Simulation summary

Within DFT (r2SCAN), Sn-119 Mossbauer data on Ba2PdCu3Sn4 [P-4m2, tetragonal] is found to have an average isomer shift relative to CaSnO3 or SnO2 of 2.01 mm/s.
Sn-119 Mossbauer data on Y2Sn [P-62m, hexagonal] was studied in DFT (r2SCAN), where its average isomer shift relative to CaSnO3 or SnO2 equals 1.75 mm/s.
Sn-119 Mossbauer data on La2PdPtSn4 [Amm2, orthorhombic] was studied in DFT (r2SCAN), where its average isomer shift relative to CaSnO3 or SnO2 equals 1.79 mm/s.
Sn-119 Mossbauer data on Y4RhSnGe4 [C2/m, monoclinic] was studied in DFT (r2SCAN), where its average isomer shift relative to CaSnO3 or SnO2 equals 2.19 mm/s.
Within DFT (r2SCAN), Sn-119 Mossbauer data on Sr2Mg3GaSn4 [P-4m2, tetragonal] is found to have an average isomer shift relative to CaSnO3 or SnO2 of 2.06 mm/s.
Sn-119 Mossbauer data on Sn6As5 [C2/m, monoclinic] was studied in r2SCAN+rVV10, where its average isomer shift relative to CaSnO3 or SnO2 equals 2.77 mm/s.
Sn-119 Mossbauer data on InSn5Te6 [C2/m, monoclinic] was studied in r2SCAN+rVV10, where its average isomer shift relative to CaSnO3 or SnO2 equals 3.41 mm/s.
The 119Sn Mössbauer spectrum of Na4Sn3S8 [C2/c] was studied in DFT (r2SCAN), where its average isomer shift relative to CaSnO3 or SnO2 equals 1.25 mm/s.